## La2Zr2O5Te2 [I4/mmm], (101) surface, 4.1 Å film
SevenNet-0 (machine-learned potential) results
surface energy per unit area: 0.55 J/m^2

## TiW3(0 1 0) surface [Immm, no. 71], 6.6 Å thin film
HSEsol results
remark: doubtful: it includes the strain energy of another functional's geometry
surface energy per unit area: 3.62 J/m^2

## CoPd4Ni3(11-20) surface [P3m1, no. 156], 3.9 Å thin film
PET-OMat-S (machine-learned potential) results
surface energy per unit area: 1.73 J/m^2

## cubic barium disilicide(0 0 1) surface, 15.0 Å thin film
PET-OMat-S (machine-learned potential) results
surface energy per unit area: 0.51 J/m^2

## RhPt2Ga2(11-20) surface [P-3m1, no. 164], 8.2 Å thin film
PET-OMat-S (machine-learned potential) results
surface energy per unit area: 1.36 J/m^2

## La4GaSb(1 0 0) surface [C2/c, no. 15], 8.2 Å thin film
HISS results
remark: doubtful: it includes the strain energy of another functional's geometry
surface energy per unit area: 1.05 J/m^2

## Mg2La3Ag [P4/mmm], (110) surface, 11.0 Å film
SG4 results
surface energy per unit area: 0.93 J/m^2

## TiIr2In [P4/mmm], (110) surface, 8.4 Å film
r²SCAN results
surface energy per unit area: 1.94 J/m^2

## MgRuNiAl [F-43m], (110) surface, 4.2 Å film
PBEsol results
surface energy per unit area: 1.79 J/m^2

## ordered Mg0.5Zn0.5S(11-20) surface [P3m1, no. 156], 5.8 Å thin film
HSE06 results
surface energy per unit area: 0.52 J/m^2

## Li2RaSiS4(1 0 0) surface [I-42m, no. 121], 9.9 Å thin film
PBEsol results
surface energy per unit area: 0.47 J/m^2

## BaIn [Cmcm], (001) surface, 11.0 Å film
HSE06 results
remark: doubtful: it includes the strain energy of another functional's geometry
surface energy per unit area: 0.50 J/m^2

## Au2Cu3InSn6(10-10) surface [P-3m1, no. 164], 3.7 Å thin film
PET-OMat-S (machine-learned potential) results
surface energy per unit area: 0.49 J/m^2

## NbRh5(1 0 0) surface [Cmmm, no. 65], 7.7 Å thin film
HSE06 results
remark: doubtful: it includes the strain energy of another functional's geometry
surface energy per unit area: 2.87 J/m^2

## SrIrSi(0 0 1) surface [P213, no. 198], 9.7 Å thin film
r²SCAN+D3(BJ) results
surface energy per unit area: 1.28 J/m^2

## Sn6S2SeTe3(0 1 0) surface [C2/m, no. 12], 6.4 Å thin film
SevenNet-0 (machine-learned potential) results
surface energy per unit area: 0.31 J/m^2

## Y2AuCuSi2(11-20) surface [P-6m2, no. 187], 8.3 Å thin film
PBEsol results
surface energy per unit area: 1.62 J/m^2

## double perovskite Ca2FeOsO6 [P21/c], (010) surface, 8.3 Å film
r²SCAN results
surface energy per unit area: 1.47 J/m^2

## Ga5Al7(1 0 0) surface [C2/m, no. 12], 6.6 Å thin film
OFR2 results
remark: doubtful: it includes the strain energy of another functional's geometry
surface energy per unit area: 0.68 J/m^2

## TiMo3Ga2C2(11-20) surface [P3m1, no. 156], 6.1 Å thin film
PBEsol results
surface energy per unit area: 2.67 J/m^2

## Mo4AlS8(0 0 1) surface [I-4m2, no. 119], 9.7 Å thin film
SevenNet-l3i5 (machine-learned potential) results
surface energy per unit area: 0.44 J/m^2

## Hf3Cu4Si2 [P-62m], (10-10) surface, 16.2 Å film
r²SCAN results
surface energy per unit area: 2.37 J/m^2

## IrSbAs [P21/c], (001) surface, 8.8 Å film
r²SCAN+D3(BJ)-ATM results
surface energy per unit area: 1.47 J/m^2

## BaAlSnH [P3m1], (11-20) surface, 11.4 Å film
HSE06 results
surface energy per unit area: 0.76 J/m^2